DFT results

At the PBE level, ZnLiC$_{12}$ (space group P6/mmm) (cell parameters taken from LiMgC$_{12}$) shows a mean nearest-neighbor separation of 1.569 Å and a mean Zn-site bond distance (CN = 12) of 2.581 Å.